DFT-r2SCAN gives Ru5FeTa2B2 (space group No. 127) an EFG tensor eigenvalue V_zz for Ta of 10.8 ×10²¹ V/m², an EFG asymmetry parameter η at the Ta site of 0.56, a Ta NQCC (absolute value) of 828 MHz, a Ta NQR frequency ν_NQR (highest line) of 172 MHz, an EFG tensor eigenvalue V_zz for Fe of -0.95 ×10²¹ V/m² and an EFG asymmetry parameter η at the Fe site of 0.00.